Br8CdLi2Na4 (I4/mmm) by DFT (PBEsol) (remark: doubtful: the cell and its end members may not have kept one structure) => mixing enthalpy with respect to Fm-3m Na6CdBr8 and Fm-3m Li6CdBr8 19.09 meV atom⁻¹